Computed values

AlBN2 (space group Cm, monoclinic), (010) facet, 4.0 Å slab by HSE06@PBE => computed bandgap 2.47 eV
Ca-Li compound CaLi2 (space group I4/mmm, tetragonal), (100) facet, 9.5 Å slab by PBE => computed bandgap 0.00 eV
GeSi2 (space group I-4m2, tetragonal) by HSE06@PBE => computed bandgap 1.07 eV
HfSSe (space group C2/m, monoclinic) by HSE06@PBE => computed bandgap 1.18 eV
zinc-blende SiGe (space group F-43m), (110) surface, 9.9 Å film, hydrogen-capped by r²SCANh => computed bandgap 1.81 eV [expt.: Si0.5Ge0.5 (alloy, amorphous): optical gap 1.43 eV (film, hydrogenated a-Si,Ge:H, about 50 at.% Ge, magnetron sputtered, Tauc plot)]
In3Ga3Al2N8 (space group Cm) by HSE03 => computed bandgap 1.66 eV
griceite (LiF) by HSE06@PBE => computed bandgap 11.41 eV [expt.: band gap 13.7 eV (rock salt, mostly low-temperature values)]
α-CsSnI3 (space group Pm-3m) by HSE06 => computed bandgap 0.87 eV